Computed values

KCuSc2Te4 [P2/m] by PET-MAD corrected by r²SCAN+rVV10, by classical dynamics => activation energy for Cu diffusion in the perfect crystal from MD with a DFT-corrected potential 0.53 eV